According to rVV10, Mo4Se3Te5 (Pm) has a distance from tellurium to the closest atom in its first coordination shell of 2.734 Å and a longest center-to-vertex distance in the Te coordination polyhedron of 2.839 Å.